Simulation summary

[r2SCAN] Li2Np2VS6 [C2/m]: nearest neighbours (V–S) = 2.51 Å, nearest neighbours (Li–S) = 2.61 Å, nearest neighbours (Np–S) = 2.68 Å
[r2SCAN] MnRh14Ir [P4/mmm]: nearest neighbours (Rh–Rh) = 2.68 Å, nearest neighbours (Mn–Rh) = 2.69 Å, nearest neighbours (Rh–Ir) = 2.69 Å
[r2SCAN+rVV10] TaMoSe4 [P-6m2]: nearest neighbours (Mo–Se) = 2.54 Å, nearest neighbours (Ta–Se) = 2.58 Å
[r2SCAN+rVV10] Ba2PuS6 [P42/nmc]: nearest neighbours (S–S) = 2.07 Å, nearest neighbours (Pu–S) = 2.73 Å, nearest neighbours (Ba–S) = 3.23 Å
[r2SCAN] Y2Pt3 [C2/m]: nearest neighbours (Pt–Pt) = 2.77 Å, nearest neighbours (Y–Pt) = 2.81 Å
[r2SCAN] Y4ZrPd15 [P4/mmm]: nearest neighbours (Pd–Pd) = 2.80 Å, nearest neighbours (Zr–Pd) = 2.80 Å, nearest neighbours (Y–Pd) = 2.87 Å
[r2SCAN] Na2BaNiH8 [P-3m1]: nearest neighbours (Ni–H) = 1.49 Å, nearest neighbours (Na–H) = 2.16 Å, nearest neighbours (Ba–H) = 2.84 Å
[r2SCAN] LaScGa2 [Fm-3m]: nearest neighbours (La–Ga) = 3.10 Å, nearest neighbours (Sc–Ga) = 3.10 Å
[r2SCAN] YPd2Zn3 [P6/mmm]: nearest neighbours (Zn–Zn) = 2.61 Å, nearest neighbours (Pd–Zn) = 2.63 Å, nearest neighbours (Y–Pd) = 3.01 Å
[r2SCAN] K7Ta(SO4)6 [R-3]: nearest neighbours (S–O) = 1.46 Å, nearest neighbours (Ta–O) = 1.97 Å, nearest neighbours (K–O) = 2.67 Å
[r2SCAN] AcGa [Cmcm]: nearest neighbours (Ga–Ga) = 2.67 Å, nearest neighbours (Ac–Ga) = 3.35 Å
[r2SCAN] MgAg6Ga [P-1]: nearest neighbours (Ag–Ga) = 2.73 Å, nearest neighbours (Mg–Ag) = 2.80 Å
[r2SCAN+rVV10] CsKZrCl6 [P-31c]: nearest neighbours (Zr–Cl) = 2.48 Å, nearest neighbours (K–Cl) = 3.11 Å, nearest neighbours (Cs–Cl) = 3.41 Å
[r2SCAN] BaScAu [P4/nmm]: nearest neighbours (Sc–Au) = 2.80 Å, nearest neighbours (Ba–Au) = 3.40 Å
[r2SCAN] ZrVB2 [Amm2]: nearest neighbours (B–B) = 1.79 Å, nearest neighbours (V–B) = 2.25 Å, nearest neighbours (Zr–B) = 2.48 Å
[r2SCAN+rVV10] Ra2ZrSe4 [I4/mmm]: nearest neighbours (Zr–Se) = 2.60 Å, nearest neighbours (Ra–Se) = 3.29 Å